Computed values

When an interstitial Ti atom in wurtzite cadmium sulfide is calculated with r2SCAN+rVV10 with HSE06 band edges (remark: a lower state may be missing; an unsure finite-size correction), the zero-phonon energy for electron capture at a centre of charge +3 is 1.48 eV, the lattice reorganization energy λ (e⁻ capture, initial q = +3) is 0.45 eV, the mean energy of the phonons coupled to electron capture by a center of charge +3 is 30 meV, the lower limit on the Huang–Rhys factor for electron capture by a center of charge +3 is 14.8, the configuration-coordinate crossing-point barrier for electron capture by the +3 charge state is 0.59 eV and the PL FWHM (300 K, electron capture, initial charge +3) is 0.38 eV.
We ran PBEsol ΔSCF on r2SCAN+rVV10 geometries on a surface Ti atom (bonded to 5 N, and to N of the adsorbate; 0.1 Å below the adsorbate-free surface's top heavy atom) beside reacted N2O (split into N2 (on Ti) and O (on Ti)) on clean (100) surface of TiN (areal coverage of 0.86 per square nanometer) (remark: its lab check passed, but had no case like this; other products may be lower) and found that its Ti 2p3/2 chemical shift referenced to the substrate's own Ti 2p3/2 line is -0.01 eV.